Simulation summary

PBEsol gives Zr4NiGa (I422, No. 97) an E_f of -0.40 eV/atom.

PBEsol gives InAl4N5 (I-4, No. 82) an E_f of -1.19 eV/atom.

HSE06 predicts that PtAg5 (P-6m2) (remark: doubtful: it includes the strain energy of another functional's geometry) has an E_f of -0.02 eV/atom.

SevenNet-l3i5 (machine-learned potential) gives Ta3Mo3Pt2 (R32, No. 155) an E_f of -0.39 eV/atom.